Calculated properties

Q: What does r2SCAN+rVV10 give for the reaction O-H* + Ru(acac)2(CO)2 → O-Ru(acac)(CO)2* + Hacac (Ru(acac)2(CO)2 = bis(acetylacetonato)dicarbonylruthenium) at a full inhibitor layer of (dimethylamino)trimethylsilane (bound by SiMe3(NMe2) + H* → SiC3H9* + C2H7N; 2.8 per nm²), less one molecule per cell, on amorphous SiO$_{2}$ surface bearing 4.1 OH groups per nm² (1.45 nm² cell) (remark: not checked against measurements; one patch of a glass that a learned potential made; the slab has a lower form; the top may be a constrained point on the way into the layer)?
A: The apparent barrier (transition state vs. separated reactants) is 0.25 eV and the ΔE‡ shift of the TS level by the inhibitor (inhibited − uninhibited, best site on each) is 0.46 eV.